Calculated properties

Crystal & Space group & Method & Reflectance at 589 nm [%] & Real refractive index (589 nm) & Extinction coefficient κ (λ = 193 nm) \\
\hline
Al1 Ga4 In3 Sb8 & Pm & DFT (r2SCAN) & 40.90 & 4.380 & 2.192 \\